Computed values

- W replacing Ga, plus added H, near the interface of an amorphous Al2O3 layer on amorphous InGa3Zn2O8, a-InGa3Zn2O8 side of interface 1, d = 6.3 Å: r2SCAN meta-GGA (remark: one site in one model; shallow levels aren't counted; includes a wider rearrangement of the stack) stable charge state q for any EF in the a-InGa3Zn2O8 gap 4 e
- oxygen vacancy near the a-HfO2/a-InGa3Zn2O8 interface, site with 2 Hf and 1 In neighbors in amorphous HfO2, 0.2 Å away from interface 1: r2SCAN meta-GGA (remark: one site in one model; shallow levels aren't counted; includes a wider rearrangement of the stack; a lower structure may be missing) stable charge state q for any EF in the a-InGa3Zn2O8 gap 2 e